First-principles data

According to HSE, a complex of Be on the Zn site and the Zn vacancy in zinc-blende ZnS in #216 (at the lowest point of the migration energy curve) (remark: not checked against measurements) has a min eig(P<sub>ij</sub>), elastic dipole tensor, q = -2, E<sub>F</sub> − E<sub>VBM</sub> = 0 (positive for expansion) of -9.7 eV, an intermediate principal component of the defect elastic dipole in charge state -2, Fermi energy at the valence-band maximum, positive for a defect that expands the host of -9.2 eV and a largest elastic dipole eigenvalue at charge -2, Fermi energy at the valence-band maximum (positive if the lattice expands) of -8.1 eV.

At the r²SCAN on r²SCAN+rVV10 geometries level, a surface Ir atom (bonded to 9 Ir, and to Br of the adsorbate; 1.2 Å below the adsorbate-free surface's top heavy atom) beside adsorbed atomic Br on 0.25 ML O(fcc)/Ir(111)-(2×2) (adsorbed at an areal density of 0.98/nm²) shows a Bader effective charge of iridium in the ground state of 0.06 e and an Ir Bader charge (core-hole state, incl. hole charge) of -0.11 e.

At the r²SCAN+rVV10//rev-vdW-DF2 level, the elementary step HCOOH* → HCO* + OH* on the Rh(111) surface precovered by acetylacetonate (1.9 per nm²) (1.57 nm² cell, acac: acetylacetonate) (remark: not checked against measurements; the slab's lower magnetic state isn't used) shows a reaction energy for separately adsorbed reactants and products of -0.20 eV.

According to rev-vdW-DF2, the reaction MoO2Cl2(g) + 5 N2H4(g) → MoN(s) + 7 H2(g) + 9/2 N2(g) + 2 HCl(g) + 2 H2O(g) (remark: this method missed its lab check, putting depositions too far uphill) has a reaction energy (electronic) of -1.69 eV, a reaction free energy at 200 °C with each gas at 1 bar of -9.39 eV, a reaction free energy at 300 °C with each gas at 1 bar of -10.57 eV and a reaction free energy at 400 °C with each gas at 1 bar of -11.77 eV.